DFT results

DFT-r2SCAN gives Ni segregated at the Σ5 (210)[001] symmetric tilt grain boundary in fcc Al (one solute per 0.89 nm² of boundary area) (remark: this method missed its lab check; may depend on the cell's size) a solute binding energy at the most stable site relative to a substitutional site in bulk Al, negative if bound of -0.99 eV.